Calculated properties

A neutral Ti interstitial in Ti7MoC4 in R3m (24-atom cell, from the pure elements) was studied in r2SCAN meta-GGA, where its defect formation energy equals 4.7 eV. A substitutional Hg impurity at the Ga site (HgGa) (3-fold site) in Ga2AlN2P in #186 (Hg doping level: 6.25%) was studied in r2SCAN meta-GGA, where its D(E) averaged from about 0.4 eV below to about 0.4 eV above E_F equals 0.053 states/eV per atom. The (110) surface of BaSrCdAs2 in #36 (slab thickness = 8.7 Å) was studied in DFT (PBEsol), where its surface energy σ equals 0.9 J m-2. Within optB86b-vdW, SnSi4 in I-4m2 is found to have a calculated gap between the highest occupied and lowest unoccupied levels of 0.094 eV.